Computed values

r2SCAN run on TiTa2NbSi8 (Pmm2, orthorhombic) finished: lattice constant a = 3.537 Å, lattice constant b = 3.567 Å, lattice constant c = 14.02 Å, density = 6.829 g/cm³, mean distance to the nearest neighbour = 2.509 Å